Calculated properties

formula & space group & system & theory & remark & result \\
\hline
cubic BaTiO3 & Pm-3m & +1.6% biaxial strain in the (001) plane & LDA & - & E$_{strain}$ 6.886 meV atom⁻¹; mean in-plane stress σ$_{∥}$ (positive = tensile) 5.713 GPa \\
NiCoSi$_{4}$ & R$\bar{3}$m & - & GGA-PBEsol & - & crystallographic density D$_{x}$ 5.032 g/cm^3; average distance from each atom to its closest neighbor 2.291 Å; unit cell dimension a 3.771 Å; c-axis lattice parameter 18.49 Å; average Co-site bond length (8 nearest neighbors) 2.292 Å \\
GaMn$_{3}$Li$_{4}$O$_{8}$ & C2 & - & PBE+U & - & unit cell dimension a 10.63 Å; cell parameter along the b axis 5.858 Å; c-axis lattice parameter 5.290 Å; β angle of the conventional unit cell 113.0 deg \\
Bi$_{4}$Mn$_{2}$CaSr & P4mm & ε = +2.4% along [100], all other strain components zero & GGA-PBE & not the ground state & magnetization M 1.00 μB/atom \\
MoCoSi4 & R-3m & - & MACE-MPA-0 (machine-learned potential) & - & elastic stiffness coefficient c$_{44}$ 119.9 GPa; Poisson's ratio from the Hill-averaged bulk and shear moduli 0.277; longitudinal wave velocity of the polycrystalline aggregate 6.817 km s⁻¹; polycrystalline shear wave velocity 3.786 km s⁻¹; θ$_{D}$ from elastic constants 520.3 K \\
Sn$_{2}$GeMgO$_{4}$ & - & isolated sheet & revPBE & - & computed smallest direct gap 2.572 eV \\
Co$_{6}$MoNb & P$\bar{6}$m2 & - & GGA-PBE & - & computed band-gap energy 0.00 eV \\
Sn2Ge2SeTe3 & Pm & +1% biaxial strain in the (001) plane, other dimensions held & LDA & - & computed smallest direct gap 0.481 eV \\
W$_{4}$S$_{3}$Se$_{5}$ & Cm & Cm ordering, 40% unlike pairs & r²SCAN+D3(BJ) & - & volume per atom 19.5 Å³/atom \\
Fe$_{2}$Ba$_{3}$O$_{5}$Se & P4/mmm & - & r²SCAN+rVV10 & - & magnetization M 0.84 μB/atom \\
Pb$_{2}$SSe & - & isolated sheet, -2% in-plane uniaxial strain perpendicular to the shortest lattice vector & LDA & doubtful: it includes the strain energy of another functional's geometry & E$_{strain}$ -5.622 meV atom⁻¹ \\
SnCd$_{3}$Sc$_{2}$O$_{8}$ & Cm & +1% axial strain in the [001] direction & SevenNet-0+D3(BJ) (machine-learned potential) & - & volume per atom 14.1 Å³/atom \\